CuAl2-type Ta2Ni [I4/mcm] was studied in MACE-MPA-0 (machine-learned potential), where its highest zone-centre vibration of the computed cell equals 244.6 cm⁻¹.
Within HISS, cadmium(II) selenide [P3121, #152] (remark: doubtful) is found to have a lowest optical phonon at the zone centre (negative if imaginary) of 18.91 cm⁻¹.
Within HSE06, BeO2 [Pa-3] is found to have a theoretical smallest direct gap of 7.037 eV.
Within r2SCAN, Sc2In2AlN5 [C2/m] is found to have an electron effective mass of 0.55 m_e.